Simulation summary

Y3Ir8B6 (space group Fmmm)
functional: DFT (r2SCAN)
400–700 nm absorption cross section per volume of a sphere in water in the small-particle limit: 13 μm²/μm³
700–1350 nm absorption cross section per volume of a sphere in water in the small-particle limit: 3.7 μm²/μm³

CuTeSe2 (space group Cm)
functional: r2SCAN+rVV10
400–700 nm absorption cross section per volume of a sphere in water in the small-particle limit: 22 μm²/μm³
700–1350 nm absorption cross section per volume of a sphere in water in the small-particle limit: 9.3 μm²/μm³

Y2Pt7Al12 (space group P-6)
functional: DFT (r2SCAN)
400–700 nm absorption cross section per volume of a sphere in water in the small-particle limit: 17 μm²/μm³
700–1350 nm absorption cross section per volume of a sphere in water in the small-particle limit: 5.1 μm²/μm³

Pt3Al5Si (space group C2/c)
functional: DFT (r2SCAN)
400–700 nm absorption cross section per volume of a sphere in water in the small-particle limit: 40 μm²/μm³
700–1350 nm absorption cross section per volume of a sphere in water in the small-particle limit: 1.8 μm²/μm³

CaLaPt2Si2 (space group P-3m1)
functional: DFT (r2SCAN)
400–700 nm absorption cross section per volume of a sphere in water in the small-particle limit: 26 μm²/μm³
700–1350 nm absorption cross section per volume of a sphere in water in the small-particle limit: 7.0 μm²/μm³

Sc5S6 (space group C2/m)
functional: DFT (r2SCAN)
400–700 nm absorption cross section per volume of a sphere in water in the small-particle limit: 12 μm²/μm³
700–1350 nm absorption cross section per volume of a sphere in water in the small-particle limit: 30 μm²/μm³

Ga2SnBi2 (space group P4/mbm)
functional: r2SCAN+rVV10
400–700 nm absorption cross section per volume of a sphere in water in the small-particle limit: 6.8 μm²/μm³
700–1350 nm absorption cross section per volume of a sphere in water in the small-particle limit: 1.7 μm²/μm³

Nb2WCo9 (space group P4/mmm)
functional: DFT (r2SCAN)
400–700 nm absorption cross section per volume of a sphere in water in the small-particle limit: 6.3 μm²/μm³
700–1350 nm absorption cross section per volume of a sphere in water in the small-particle limit: 1.9 μm²/μm³

Sc6NiBi2 (space group P-62m)
functional: DFT (r2SCAN)
400–700 nm absorption cross section per volume of a sphere in water in the small-particle limit: 15 μm²/μm³
700–1350 nm absorption cross section per volume of a sphere in water in the small-particle limit: 6.4 μm²/μm³

Sr2Mo2N5 (space group Pmm2)
functional: DFT (r2SCAN)
400–700 nm absorption cross section per volume of a sphere in water in the small-particle limit: 8.5 μm²/μm³
700–1350 nm absorption cross section per volume of a sphere in water in the small-particle limit: 4.0 μm²/μm³

Mg2AgAu5 (space group I4/mmm)
functional: DFT (r2SCAN)
400–700 nm absorption cross section per volume of a sphere in water in the small-particle limit: 26 μm²/μm³
700–1350 nm absorption cross section per volume of a sphere in water in the small-particle limit: 1.4 μm²/μm³

La2GaSi2 (space group C2/m)
functional: DFT (r2SCAN)
400–700 nm absorption cross section per volume of a sphere in water in the small-particle limit: 15 μm²/μm³
700–1350 nm absorption cross section per volume of a sphere in water in the small-particle limit: 5.9 μm²/μm³